Simulation summary

When a film, in (001) orientation, of CrAl12 (thickness ~8 Å, Ga replacing the outermost Al atoms) is calculated with HSE06 hybrid DFT, the spin polarisation near the Fermi level is 21.03 %. When I substituting for Se (next to 2 Al and 1 As) in AlAsSe3 (C2/m) (1 in 18) is calculated with rVV10 (remark: doubtful: it relaxed to a cell whose proportions differ from the given one's by over 8%), the substitution energy is 0.18 eV. When Ti4Ru5Sn (P4/mmm) is calculated with DFT (PBEsol), the elastic constant C33 is 424.0 GPa, the elastic constant C44 is 95.47 GPa, the Poisson's ratio (Hill average) is 0.288, the longitudinal speed of sound in a polycrystal is 6.394 km/s, the transverse speed of sound in a polycrystal is 3.490 km/s and the elastic Debye temperature is 474.9 K. We ran DFT (PBEsol) on IrRh2Co4Ni (I4/mmm) and found that its density of states within about 0.4 eV of the Fermi level is 1.420 states/eV per atom, its spin polarisation near the Fermi level is -19.06 %, its largest spin moment on one atom is 1.397 μB and its energy of mixing from IrRh2Ni5 and IrRh2Co5 in the I4/mmm structure is -5.495 meV/atom. When neutral B at an interstitial site (B(i)) in YScRuAg (P4mm) (vs. pure elements, 32 atoms/cell) is calculated with PET-OMat-S (machine-learned potential), the formation energy is 0.42 eV. We ran PET-MAD-S 1.6 (machine-learned potential) on neutral H at an interstitial site (H(i)) in Zr5C3N2 (R-3m) (vs. pure elements, 40 atoms/cell) and found that its formation energy is 0.96 eV. When a film, in (110) orientation, of FeCoAl2 (thickness ~8 Å, Pt replacing the outermost Co atoms) is calculated with DFT (PBEsol), the density of states within about 0.2 eV of the Fermi level is 0.861 states/eV per atom, the spin polarisation near the Fermi level is -35.93 % and the largest spin moment on one atom is 1.599 μB. When the (10-10) surface plane of MgS (P6_3mc) (slab thickness = 6.9 Å) is calculated with HSE06@PBE, the calculated smallest direct gap is 3.930 eV. We ran r2SCAN meta-GGA on Fe replacing Co (Fe(Co)) in CaCo2SiP (I4mm) (1-in-10 replacement) and found that its density of states within about 0.4 eV of the Fermi level is 0.513 states/eV per atom. We ran r2SCAN-L on Ge3Sb2SeTe5 (Cm) (remark: doubtful) and found that its density of states within about 0.4 eV of the Fermi level is 0.262 states/eV per atom. We ran HSE06 hybrid DFT on the (100) surface plane of MgCd2Hg2Se5 (I-4m2) (slab thickness = 8.6 Å) and found that its ionization potential is 6.09 eV. We ran HSE06 hybrid DFT on the (001) surface plane of VCr2Pt8 (Immm) (slab thickness = 5.8 Å) and found that its calculated band gap is 0.00 eV. When the neutral Y vacancy (V(Y)) in La2YLuO6 (P2_1/c) (periodic cell with 40 atoms) is calculated with r2SCAN meta-GGA, the mean outward shift of the defect site's first shell of neighbours is 0.126 Å and the largest shift of a host atom is 0.183 Å. When rock-salt BaO (Fm-3m) is calculated with DFT (PBEsol), the lattice constant a is 5.490 Å. Experiment gives BaO (Fm-3m) a = 5.5 Å (fcc). When the (110) surface of V4Fe5Al (P4/mmm) (4.0 Å film) is calculated with r2SCAN+rVV10 (remark: doubtful), the magnetic moment is 0.32 μB/atom. When CsGaBiH (P3m1) is calculated with HISS, the electron effective mass is 0.04 m_e.